DFT results

MoCp2 adsorbed on Mo(111) was studied in rev-vdW-DF2, where its shortest bond between an Mo atom of the adsorbate and an Mo atom of the surface equals 2.53 Å, its shortest adsorbate-to-substrate C–Mo bond distance equals 2.23 Å, its shortest adsorbate-to-substrate H–Mo bond distance equals 2.12 Å, its longest molybdenum-carbon bond length in the adsorbate equals 2.63 Å and its longest C–C bond in the adsorbed species equals 1.50 Å.
Mo((CH3)3CN)(NH2) adsorbed on Mo/N-terminated β-Mo2N(001) was studied in rev-vdW-DF2 (remark: the program warned about an electronic state), where its shortest bond between an Mo atom of the adsorbate and an Mo atom of the surface equals 2.63 Å, its shortest adsorbate-to-substrate N–Mo bond distance equals 2.06 Å, its C–C bond length in the adsorbate equals 1.54 Å, its longest molybdenum-nitrogen bond length in the adsorbate equals 2.10 Å and its intra-adsorbate C–N bond length equals 1.46 Å.